Computed values

| Compound | Theory | Remark | Thermochemical threshold at 0 K [eV] |
|---|---|---|---|
| dissociative electron attachment to gas-phase TiF2Cl2 yielding F⁻ and TiFCl2 | PBE0-D3(BJ)//ωB97X-D3(BJ) | not checked against measurements | 2.16 |